Calculated properties

Task: estimate the ωB97M-V/SMD//B3LYP-D4 result for acid hydrolysis of the Si–N bond in the silicon nitride cluster model Si(NH₂)₂F-NHSiH₃ by H₃O⁺ in aqueous solution (6 additional explicit H₂O, etchant at 1 mol L⁻¹, associative reaction path) (remark: this method missed its lab check).
Answer: ΔE(IM3, adduct) relative to separated reactants -147.3 kJ mol⁻¹, electronic energy of the fourth transition state relative to the separated reactants (Si-O forms) -126.0 kJ/mol, electronic energy of the fourth intermediate (an adduct) with respect to the isolated reactants -139.8 kJ mol⁻¹, electronic energy of the fifth transition state relative to the separated reactants (H transfer) -127.0 kJ/mol, relative electronic energy of adduct IM5 (separated reactants as zero) -131.1 kJ mol⁻¹ and electronic energy of the sixth transition state relative to the separated reactants (2 H transfers) -117.5 kJ/mol

Task: estimate the r2SCAN+rVV10 result for acetic acid (CH3COOH) on pristine InP(110) (intact molecule, surface coverage 0.68 nm^-2) (remark: this method missed its lab check).
Answer: E_slab+ads − E_slab − E_ads,free -1.14 eV

Task: estimate the optB88-vdW//rev-vdW-DF2 result for the splitting of CoH(PF₃)₂* into CoH(PF₃)* and PF₃* on the CoSi₂(111) surface with silicon as the outermost layer (remark: the same calculation in rev-vdW-DF2 missed its lab check).
Answer: forward barrier E_a,fwd, referenced to the adsorbed reactant 0.65 eV

Q: What does LAK on r2SCAN geometries give for an O atom (bonded to 1 In and 3 Zn; 3.61 Å from the defect) at interstitial H (charge -1; as a hydroxyl; nearest metals Zn at 2.5 Å, In at 2.6 Å, In at 2.7 Å, Zn at 2.8 Å and In at 2.8 Å) in amorphous In-Zn-O with In:Zn = 1:1 (remark: such values missed their lab check; a learned potential made the glass; it may ionize in a larger cell; metals trap two of the electrons, and in HSE06 such forms are almost never as stable as charge +1; includes a lasting rearrangement of the glass)?
A: The ¹⁷O NMR quadrupolar coupling parameter C_Q is -2.58 MHz.

Q: What does r2SCAN-D4/SMD//B3LYP-D4 give for Si-Si oxidation in Si(SiH₃)(OH)₂-SiH₃ (Si cluster model) by aqueous H₂O₂ + HF (stepwise oxidation mechanism, with 3 additional explicit waters, etchant as a preformed complex at 1 M) (remark: this method missed its lab check)?
A: The activation free energy at 25 °C (largest rise from the reactants or any earlier minimum) is 60.1 kJ mol⁻¹ and the log10 of the reaction rate per bond in 1/s from the Eyring equation at 25 °C with the preassociated etchant complex at 1 M is 2.3.

Task: estimate the PBEsol + Landauer transport result for the asymmetric Σ51 (1 -4 0)/(-10 -2 7) grain boundary (48.9°) in bcc Mo with an interstitial O atom (site 3 of 121, sorted from most to least stable with an ML potential, 0.81 solute atoms nm⁻²) (remark: the same calculation in r2SCAN missed its lab check on pure metals' clean boundaries; the solute changed the boundary's structure).
Answer: RA_doped − RA_clean 0.064 fΩ m², ASR (area-specific resistance) 1.05 fΩ m², average electron reflection coefficient, incident from the (1 -4 0) grain 57.8 %, average electron reflection coefficient, incident from the (-10 -2 7) grain 55.6 % and Landauer conductance per unit cross-sectional area 0.5424 ×10¹⁵ S/m²

Q: What does LAK + Boltzmann transport with a constant mean free path give for CaBe2Ge2-type SrPt₂As₂ (r2SCAN-relaxed structure) (remark: the same calculation in r2SCAN missed its lab check; so anisotropic that a polycrystal's value can lie far from the mean)?
A: The ordinary Hall coefficient R_0 at 295 K in a weak field parallel to a (negative for electron-like carriers) is 3.86 ×10⁻¹⁰ m³/C, the 295 K low-field ordinary Hall coefficient (B along c, electrons negative, holes positive) is -1.80 ×10⁻¹⁰ m³/C and the ordinary Hall effect (OHE) coefficient averaged over orientations at 295 K (weak field, negative for electrons) is 1.97 ×10⁻¹⁰ m³/C.

Task: estimate the ωB97M-V//ωB97X-D3(BJ) result for the gas-phase dissociation PhNO2⁺ → C6H4NO2⁺ (SMILES O=[N+]([O-])c1[c]cccc1) (rearranged) + H (parent molecule: nitrobenzene) (remark: not checked against measurements).
Answer: dissociation energy at 0 K 2.70 eV